Calculated properties

| compound | symmetry | system | method | remark | heat of formation [eV per atom] | measured |
|---|---|---|---|---|---|---|
| Ag4InGa | Amm2 | 1 + 1 superlattice | r2SCAN+SOC | doubtful: it includes the strain energy of another functional's geometry | -0.01 | - |
| NbSiC2 | Pmc21 | - | WC | doubtful: it includes the strain energy of another functional's geometry | 0.06 | - |
| Pd₃Mg | Pmmn | - | r2SCAN | - | -0.47 | - |
| CrCo2Ru | I-4m2 | - | HSE06 | doubtful: it includes the strain energy of another functional's geometry | 0.85 | - |
| AlNb | P4/mmm | - | PET-OMat-S (machine-learned potential) | - | -0.29 | - |
| GaRuSc | Imma | - | r2SCAN+rVV10 | - | -0.64 | - |
| L12 Co₃Nb | - | - | r2SCAN | - | -0.01 | Co3Nb (phase not stated): formation enthalpy = -14.1 kcal/mol (298 K) |
| Sr3Pb3Sn2O2 | R-3m | 1 + 1 superlattice | SevenNet-0 (machine-learned potential) | - | -1.02 | - |
| Y₁₀BC | P2₁/m | 2:2 superlattice | MACE-MPA-0 (machine-learned potential) | - | -0.06 | - |
| Ga₃AgAs₂Se₂ | P-4m2 | - | PBEsol | - | -0.34 | - |
| PbSnIr | P4/nmm | 1:1 superlattice | rSCAN | - | -0.15 | - |
| CoFeC | P2₁2₁2 | 2:2 superlattice | PBEsol | - | 0.01 | - |
| InBiAsP | R3m | 4:4 superlattice | PET-OMAD-S (machine-learned potential) | - | 0.07 | - |
| Au₂InSb | Amm2 | - | r2SCAN+D4 | doubtful: it includes the strain energy of another functional's geometry | -0.12 | - |
| AlZrHf | Amm2 | 1:1 superlattice | r2SCAN-L | doubtful: it includes the strain energy of another functional's geometry | -0.27 | - |
| Co₂WRu | Pmm2 | 1:1 superlattice | MS-PBEl | doubtful: it includes the strain energy of another functional's geometry | 0.03 | - |
| RhPt2Ga2 | Cmmm | - | PBEsol | - | -0.53 | - |
| Ga₂Hf | P6/mmm | - | r2SCAN | - | -0.38 | - |
| InAl2GaP2Sb2 | P1 | - | HSE06 | - | -0.38 | - |
| MgSrBa₂Se₂S₂ | Pm | 3:3 superlattice | BEEF-vdW | doubtful: it includes the strain energy of another functional's geometry | -1.89 | - |
| NbTiC | P3m1 | 3:3 superlattice | MACE-MPA-0 (machine-learned potential) | - | -0.59 | - |
| Ba₂Sr₂SbBiO | Cm | 2:2 superlattice | PBEsol | - | -1.56 | - |
| Hf2CrZn | P4/mmm | - | HSE06 | - | 0.18 | - |
| HfTiInAl | P4mm | - | RPA@r2SCAN | - | -0.30 | - |
| RhSbS | P2₁3 | - | vdW-DF2 | doubtful: it includes the strain energy of another functional's geometry | -0.40 | - |
| Sn₂Zr₂S₅Se₂Te | P3m1 | 4:4 superlattice | HSE06+D3(BJ) | doubtful: it includes the strain energy of another functional's geometry | -1.05 | - |
| MoN₂ | P-6m2 | - | PBEsol | - | -0.55 | - |
| ordered Pt₃Al₀.₅Ga₀.₅ | R-3m | 2:2 superlattice | PET-MAD-S 1.6 (machine-learned potential) | - | -0.60 | - |
| TiNi5 | Cmmm | - | PBEsol | - | -0.32 | - |
| Ga₂RuNiSc₂ | Pmma | 2:2 superlattice | r2SCAN | - | -0.63 | - |
| VSb | P6/mmm | - | RPA@r2SCAN | - | -0.20 | - |
| AlWTa₂ | P4/mmm | - | PBEsol | - | -0.11 | - |